Relaxed structures from a DFT study of Fe on In's site at the P core of the 90° Shockley partial in InP (F-43m)

They can include metastable forms and reference structures, such as a clean host or a free molecule. Learned potentials proposed many of the starting structures, and made any amorphous part.

The defect in the dipole's cell (FeIn287P288, charge +1, net moment 2 μB), relaxed in r2SCAN:
576
Lattice="20.4103 -20.5032 0.021 22.9027 20.5032 -0.0398 0 0 16.707" pbc="T T T"
P 11.419 -10.684 0.02
P 21.139 -7.262 0.004
P 28.306 -7.255 0.002
In 8.951 -6.401 0.013
In 23.55 -6.395 0.002
In 30.705 -6.406 0.027
P 30.779 -3.851 0.016
P 37.688 -3.918 0.002
P 8.858 -3.836 0.01
P 23.697 -3.837 -0.002
In 18.929 -2.987 0
In 26.107 -2.953 -0.003
P 3.571 -0.445 0.021
P 19.325 -0.447 0.001
In 8.174 0.44 0.038
P 36.871 2.938 0.005
P 22.063 2.987 -0.009
P 15.007 3.109 -0.01
In 17.388 3.911 -0.002
In 24.488 3.859 -0.011
P 31.887 6.33 0.041
P 24.597 6.416 -0.007
P 17.441 6.451 0.006
In 34.304 7.229 -0.004
In 19.837 7.288 -0.004
In 27.023 7.252 -0.001
P 12.65 9.811 -0.012
P 19.841 9.837 0.003
P 27.052 9.817 -0.009
In 15.046 10.648 0.033
In 22.238 10.693 -0.011
In 29.474 10.66 0.005
P 29.44 13.23 -0.019
P 22.183 13.252 -0.018
In 17.388 14.041 -0.003
In 24.587 14.098 -0.025
In 19.632 17.497 -0.033
P 15.003 13.191 0.089
In 14.555 0.6 0.2
In 31.892 3.737 0.157
In 33.166 -3.005 0.303
P 33.827 -0.537 1.012
In 12.048 0.635 1.43
P 35.957 -0.613 1.741
P 12.747 -3.72 1.944
In 12.671 -6.313 2.036
P 30.248 -0.489 2.016
In 25.392 0.44 1.991
In 40.852 0.446 2.031
P 11.437 3.065 2.006
In 6.753 3.904 2.029
In 13.802 3.973 2.045
In 9.064 7.308 2.035
In 23.224 17.509 2.044
P 22.862 20.059 2.028
P 17.63 -17.508 2.084
In 20.035 -16.649 2.087
P 19.916 -14.095 2.089
P 27.09 -14.059 2.073
In 15.02 -13.281 2.096
In 22.317 -13.236 2.086
P 15.036 -10.695 2.091
P 22.29 -10.681 2.086
P 29.45 -10.663 2.08
In 31.861 -9.876 2.09
In 10.215 -9.791 2.113
In 17.461 -9.83 2.093
In 24.687 -9.813 2.087
P 17.517 -7.26 2.099
P 24.728 -7.261 2.087
P 31.843 -7.346 2.094
P 10.234 -7.197 2.098
In 19.945 -6.406 2.093
In 27.128 -6.403 2.085
P 27.242 -3.852 2.075
P 5.218 -3.835 2.098
P 20.097 -3.844 2.098
In 36.489 -3.119 2.096
In 7.64 -2.963 2.13
In 22.527 -2.968 2.082
In 29.631 -2.976 2.097
In 15.28 -2.944 2.065
P 15.856 -0.444 2.145
P 22.937 -0.427 2.059
In 4.757 0.434 2.111
In 18.248 0.43 2.124
P 4.399 2.978 2.068
P 18.498 2.983 2.089
P 25.707 2.989 2.061
In 35.478 3.685 2.085
In 28.173 3.81 2.067
In 20.9 3.854 2.086
P 35.507 6.296 2.066
P 21.001 6.41 2.087
P 28.244 6.382 2.079
P 13.846 6.497 2.084
In 30.686 7.211 2.131
In 16.256 7.284 2.095
In 23.406 7.275 2.084
P 16.246 9.824 2.117
P 23.434 9.836 2.08
P 30.707 9.8 2.093
In 18.639 10.673 2.093
In 25.847 10.685 2.079
P 18.585 13.222 2.092
P 25.808 13.25 2.068
In 20.97 14.09 2.073
In 28.224 14.101 2.071
P 20.839 16.646 2.055
In 34.22 -6.51 2.22
P 7.222 -0.412 2.219
P 33.043 2.715 2.231
P 34.148 -3.982 2.402
Fe 32.36 0.418 2.685
P 12.185 -0.402 3.851
P 39.564 -0.431 4.048
In 28.9 0.407 3.991
In 37.059 0.422 3.965
In 11.604 -2.91 4.093
P 26.48 -0.435 4.114
In 1.133 0.434 4.144
P 14.91 2.986 4.123
P 36.846 2.968 4.138
P 7.919 3.126 4.145
In 39.279 3.832 4.124
In 10.306 3.978 4.098
P 10.265 6.505 4.123
P 24.439 16.643 4.137
In 19.63 17.534 4.128
P 21.234 -17.519 4.176
In 23.623 -16.649 4.176
P 16.278 -14.108 4.176
P 23.509 -14.1 4.176
In 18.694 -13.25 4.175
In 25.898 -13.236 4.172
P 11.421 -10.699 4.191
P 18.679 -10.688 4.176
P 25.859 -10.69 4.175
In 13.831 -9.785 4.17
In 21.091 -9.829 4.175
In 28.252 -9.847 4.171
P 21.143 -7.271 4.175
P 28.255 -7.313 4.175
P 13.862 -7.193 4.152
In 30.666 -6.558 4.187
In 16.313 -6.376 4.184
In 23.55 -6.399 4.172
In 9.024 -6.285 4.188
P 30.65 -4.045 4.158
P 37.696 -3.892 4.192
P 16.43 -3.808 4.194
P 23.693 -3.844 4.167
P 9.053 -3.67 4.186
In 3.937 -3.008 4.177
In 18.903 -2.97 4.182
In 26.103 -2.975 4.156
P 3.547 -0.459 4.16
P 19.345 -0.435 4.24
In 14.644 0.427 4.203
In 21.787 0.435 4.178
P 29.362 2.938 4.174
P 22.083 2.986 4.167
In 17.314 3.841 4.168
In 24.508 3.85 4.153
P 31.888 6.298 4.227
P 17.405 6.397 4.183
P 24.614 6.415 4.164
In 34.304 7.209 4.155
In 12.665 7.316 4.171
In 19.806 7.254 4.174
In 27.038 7.265 4.163
P 12.644 9.846 4.176
P 19.826 9.809 4.177
P 27.077 9.838 4.162
In 15.053 10.639 4.212
In 22.223 10.676 4.169
In 29.502 10.704 4.171
P 22.173 13.234 4.161
P 29.503 13.292 4.154
In 17.39 14.06 4.183
In 24.574 14.085 4.154
In 8.263 0.619 4.318
In 31.881 3.69 4.282
P 15.022 13.173 4.262
In 32.917 -3.024 4.456
P 32.241 -0.534 4.969
In 10.963 0.633 5.797
P 30.2 -0.616 5.94
P 36.137 -0.496 6.133
In 40.811 0.433 6.139
In 29.602 -3.101 6.232
In 25.377 0.452 6.23
P 4.397 2.988 6.244
P 11.43 3.09 6.192
In 20.892 3.841 6.25
In 28.14 3.837 6.233
In 13.85 3.887 6.234
P 13.836 6.433 6.245
P 35.557 6.39 6.249
In 9.068 7.305 6.221
In 25.846 10.672 6.249
P 25.803 13.237 6.24
In 20.968 14.096 6.245
In 28.218 14.085 6.236
P 20.831 16.655 6.219
In 23.217 17.518 6.221
P 22.853 20.07 6.184
P 17.604 -17.516 6.257
In 20.017 -16.66 6.262
P 19.905 -14.103 6.267
P 27.091 -14.057 6.27
In 15.067 -13.232 6.265
In 22.309 -13.245 6.267
P 15.053 -10.661 6.256
P 22.281 -10.689 6.267
P 29.453 -10.661 6.26
In 31.857 -9.852 6.289
In 10.217 -9.796 6.276
In 17.478 -9.819 6.263
In 24.678 -9.822 6.261
P 17.531 -7.257 6.258
P 24.713 -7.271 6.264
P 31.845 -7.319 6.298
P 10.231 -7.201 6.275
In 19.956 -6.405 6.262
In 27.114 -6.431 6.264
In 12.668 -6.32 6.26
P 5.207 -3.855 6.256
P 27.203 -3.882 6.259
P 20.106 -3.848 6.259
P 12.736 -3.724 6.26
In 7.626 -2.976 6.254
In 22.535 -2.975 6.257
In 36.498 -3.041 6.268
In 15.246 -2.921 6.299
P 7.059 -0.455 6.294
P 22.952 -0.436 6.262
In 4.657 0.439 6.253
In 18.1 0.436 6.305
P 18.478 2.979 6.258
P 25.691 2.999 6.251
In 35.633 3.823 6.272
In 6.758 3.906 6.264
P 20.998 6.402 6.259
P 28.235 6.401 6.258
In 30.676 7.226 6.287
In 16.237 7.264 6.273
In 23.406 7.263 6.25
P 16.24 9.809 6.297
P 23.433 9.825 6.254
P 30.704 9.81 6.262
In 18.636 10.658 6.264
P 18.589 13.207 6.262
In 34.23 -6.487 6.358
P 15.619 -0.376 6.407
P 33.221 2.92 6.424
P 34.169 -3.947 6.456
In 33.816 0.418 6.751
P 10.534 -0.471 8.065
In 29.148 0.425 8.168
In 37.356 0.407 8.168
P 21.23 -17.523 8.349
In 25.897 -13.198 8.348
In 28.278 -9.803 8.347
P 13.891 -7.231 8.329
P 37.688 -3.923 8.347
P 16.479 -3.842 8.346
P 23.698 -3.836 8.349
In 11.28 -2.953 8.262
In 26.108 -2.953 8.339
P 39.749 -0.452 8.277
P 26.644 -0.429 8.259
In 1.123 0.427 8.333
In 21.754 0.438 8.329
P 36.883 2.938 8.346
P 7.942 2.997 8.324
P 22.065 2.986 8.344
P 29.393 2.97 8.308
P 15.008 3.109 8.343
In 10.286 3.947 8.296
In 24.491 3.857 8.337
In 39.292 3.851 8.321
P 24.599 6.414 8.345
P 10.257 6.477 8.305
In 34.309 7.232 8.34
In 12.664 7.279 8.331
In 19.837 7.288 8.349
In 27.025 7.251 8.348
P 12.65 9.812 8.34
P 27.053 9.815 8.344
In 22.238 10.693 8.342
P 29.441 13.227 8.332
P 22.181 13.252 8.335
In 17.389 14.036 8.347
In 24.586 14.097 8.328
P 24.456 16.658 8.309
In 19.633 17.496 8.317
In 23.619 -16.653 8.354
P 16.282 -14.092 8.359
P 23.517 -14.098 8.353
In 18.699 -13.239 8.358
P 11.419 -10.682 8.372
P 18.677 -10.677 8.357
P 25.878 -10.653 8.351
In 13.841 -9.809 8.351
In 21.09 -9.821 8.355
P 21.14 -7.261 8.356
P 28.304 -7.255 8.355
In 8.951 -6.402 8.365
In 16.334 -6.401 8.35
In 23.55 -6.395 8.353
In 30.704 -6.415 8.376
P 30.781 -3.856 8.364
P 8.858 -3.837 8.363
In 3.963 -2.996 8.351
In 18.93 -2.986 8.352
P 3.571 -0.446 8.375
P 19.33 -0.447 8.352
In 8.174 0.44 8.392
In 17.388 3.912 8.352
P 31.886 6.345 8.387
P 17.441 6.452 8.36
P 19.84 9.838 8.356
In 15.044 10.654 8.383
In 29.476 10.656 8.352
P 14.999 13.199 8.432
In 31.875 3.761 8.455
In 33.186 -3.076 8.634
In 14.556 0.6 8.555
P 33.926 -0.607 9.234
In 12.049 0.635 9.783
P 35.997 -0.625 10.089
P 12.748 -3.719 10.297
In 25.387 0.443 10.34
P 17.632 -17.508 10.439
In 20.037 -16.649 10.441
P 19.916 -14.095 10.442
P 27.09 -14.06 10.426
In 15.027 -13.274 10.449
In 22.317 -13.237 10.44
P 15.037 -10.691 10.445
P 22.288 -10.682 10.44
P 29.449 -10.663 10.433
In 31.861 -9.879 10.444
In 17.463 -9.828 10.447
In 24.686 -9.815 10.441
P 24.722 -7.263 10.44
P 31.844 -7.348 10.448
In 19.946 -6.405 10.446
In 27.122 -6.41 10.439
In 12.671 -6.312 10.389
P 27.227 -3.856 10.429
In 22.527 -2.968 10.433
In 29.626 -3.03 10.448
In 15.282 -2.943 10.418
P 30.044 -0.491 10.359
P 22.935 -0.427 10.411
In 40.854 0.447 10.387
P 4.399 2.978 10.422
P 18.5 2.983 10.442
P 25.707 2.99 10.415
P 11.438 3.065 10.359
In 35.541 3.709 10.433
In 28.17 3.812 10.422
In 6.753 3.903 10.383
In 20.902 3.853 10.439
In 13.802 3.974 10.398
P 35.509 6.309 10.42
P 21.003 6.41 10.44
P 28.243 6.382 10.433
P 13.846 6.498 10.437
In 9.064 7.308 10.388
In 16.255 7.287 10.448
In 23.408 7.274 10.436
P 23.435 9.834 10.434
P 30.707 9.805 10.445
In 18.639 10.673 10.446
In 25.848 10.683 10.432
P 18.583 13.223 10.446
P 25.808 13.248 10.421
In 20.969 14.09 10.427
In 28.225 14.099 10.423
P 20.837 16.646 10.408
In 23.223 17.508 10.397
P 22.863 20.059 10.383
In 10.216 -9.789 10.465
P 17.517 -7.259 10.452
P 10.234 -7.196 10.451
P 5.218 -3.837 10.45
P 20.097 -3.844 10.451
In 36.508 -3.135 10.452
In 7.639 -2.964 10.484
P 15.859 -0.443 10.498
In 4.757 0.433 10.465
In 18.253 0.43 10.477
In 30.68 7.218 10.48
P 16.244 9.828 10.468
In 34.226 -6.523 10.576
P 7.221 -0.412 10.573
P 33.033 2.878 10.604
P 34.16 -3.991 10.762
In 32.355 0.406 11.003
P 12.186 -0.402 12.204
In 37.067 0.422 12.35
In 11.605 -2.91 12.446
P 39.565 -0.434 12.404
In 28.831 0.423 12.4
P 21.233 -17.52 12.531
In 23.622 -16.65 12.53
P 16.277 -14.108 12.531
P 23.508 -14.101 12.53
In 18.695 -13.25 12.529
In 25.897 -13.238 12.526
P 11.422 -10.694 12.546
P 18.678 -10.689 12.53
P 25.857 -10.692 12.528
In 28.25 -9.852 12.525
In 13.833 -9.782 12.525
In 21.09 -9.83 12.529
P 21.14 -7.272 12.529
P 28.249 -7.317 12.529
P 13.862 -7.191 12.506
In 30.663 -6.576 12.543
In 16.314 -6.375 12.538
In 23.546 -6.401 12.527
In 9.025 -6.285 12.542
P 30.641 -4.058 12.522
P 16.431 -3.808 12.547
P 23.685 -3.846 12.522
P 9.053 -3.67 12.54
In 3.937 -3.009 12.53
In 18.903 -2.97 12.535
In 26.093 -2.982 12.517
P 3.547 -0.46 12.514
P 26.437 -0.436 12.485
In 1.132 0.433 12.5
In 21.789 0.435 12.534
P 29.357 2.944 12.538
P 14.91 2.986 12.476
P 22.084 2.986 12.521
P 36.851 2.968 12.503
P 7.919 3.126 12.499
In 17.314 3.841 12.52
In 24.509 3.85 12.51
In 39.287 3.833 12.481
In 10.306 3.978 12.451
P 17.405 6.397 12.535
P 24.615 6.414 12.518
P 10.264 6.505 12.476
In 34.309 7.218 12.517
In 12.665 7.315 12.525
In 19.806 7.254 12.527
In 27.039 7.264 12.52
P 12.644 9.846 12.53
P 19.826 9.809 12.53
P 27.078 9.837 12.516
In 22.223 10.675 12.522
In 29.501 10.704 12.526
P 22.172 13.234 12.514
P 29.504 13.292 12.507
In 17.391 14.056 12.541
In 24.574 14.084 12.507
P 24.438 16.643 12.49
In 19.633 17.53 12.485
P 37.698 -3.895 12.557
P 19.346 -0.435 12.594
In 14.646 0.427 12.555
P 31.88 6.337 12.595
In 15.054 10.637 12.567
P 15.022 13.172 12.623
In 8.263 0.619 12.671
In 31.857 3.753 12.698
In 32.927 -3.109 12.848
P 32.255 -0.625 13.489
In 10.964 0.633 14.15
P 30.176 -0.624 14.312
P 36.102 -0.499 14.496
In 40.806 0.432 14.501
P 11.43 3.09 14.546
P 22.849 20.069 14.539
P 17.602 -17.517 14.616
In 20.016 -16.661 14.617
P 19.904 -14.104 14.621
P 27.091 -14.058 14.623
In 15.065 -13.233 14.621
In 22.308 -13.247 14.621
P 15.052 -10.661 14.61
P 22.279 -10.691 14.621
P 29.453 -10.662 14.614
In 31.857 -9.853 14.644
In 10.217 -9.794 14.634
In 17.478 -9.82 14.617
In 24.677 -9.825 14.616
P 17.53 -7.258 14.612
P 24.709 -7.274 14.619
P 10.232 -7.2 14.629
In 19.955 -6.405 14.618
In 27.11 -6.437 14.621
In 12.668 -6.319 14.614
P 5.208 -3.855 14.609
P 27.19 -3.889 14.617
P 20.104 -3.849 14.614
P 12.736 -3.723 14.614
In 29.587 -3.116 14.599
In 7.626 -2.976 14.607
In 22.532 -2.976 14.615
In 36.497 -3.039 14.631
P 7.06 -0.455 14.647
P 22.944 -0.437 14.624
In 4.658 0.438 14.606
In 25.366 0.454 14.614
P 4.397 2.987 14.597
P 18.477 2.979 14.61
P 25.689 2.999 14.61
In 20.892 3.841 14.604
In 28.139 3.835 14.611
In 35.629 3.824 14.638
In 6.758 3.905 14.617
In 13.85 3.886 14.587
P 13.836 6.432 14.598
P 20.998 6.401 14.612
P 28.234 6.4 14.617
P 35.555 6.39 14.607
In 9.068 7.304 14.575
In 16.238 7.263 14.626
In 23.406 7.264 14.604
P 23.433 9.825 14.607
P 30.702 9.819 14.622
In 18.636 10.658 14.619
In 25.846 10.672 14.603
P 18.59 13.207 14.62
P 25.803 13.237 14.593
In 20.969 14.095 14.6
In 28.218 14.085 14.59
P 20.832 16.654 14.577
In 23.218 17.518 14.575
P 31.844 -7.321 14.656
In 34.232 -6.497 14.728
In 15.246 -2.921 14.653
In 18.1 0.436 14.659
In 30.669 7.238 14.666
P 16.241 9.807 14.652
P 15.619 -0.375 14.76
P 33.215 2.921 14.794
P 34.176 -3.959 14.859
In 33.816 0.437 15.249
P 10.535 -0.471 16.418
In 37.334 0.403 16.532
In 11.28 -2.953 16.616
P 39.734 -0.452 16.633
P 26.659 -0.433 16.624
In 29.181 0.405 16.614
In 10.286 3.947 16.649
P 21.23 -17.523 16.703
In 23.619 -16.653 16.707
P 16.28 -14.095 16.713
P 23.517 -14.098 16.707
In 18.696 -13.241 16.712
In 25.897 -13.198 16.702
P 18.676 -10.679 16.711
P 25.879 -10.653 16.704
In 13.84 -9.81 16.706
In 21.089 -9.822 16.709
In 28.278 -9.802 16.701
P 13.891 -7.232 16.683
In 16.333 -6.402 16.705
P 16.478 -3.842 16.7
In 3.963 -2.996 16.704
In 1.123 0.427 16.686
In 21.747 0.439 16.689
P 7.942 2.997 16.678
P 29.402 2.959 16.67
In 39.28 3.847 16.678
P 10.257 6.477 16.659
In 12.664 7.278 16.685
P 24.457 16.658 16.662
